First-principles data

With r²SCAN+rVV10, we obtain for Y₂Te₂S (No. 12) a cell volume per atom of 32 A^3/atom.